formula & symmetry & method & calculated band gap E$_{g}$ [eV] \\
\hline
F$_{29}$Ni$_{5}$Ra$_{5}$ & P1, No. 1 & r²SCAN+U & 2.0 \\
GdLuPd$_{2}$ & Fm-3m, No. 225 & r2SCAN & 0.0 \\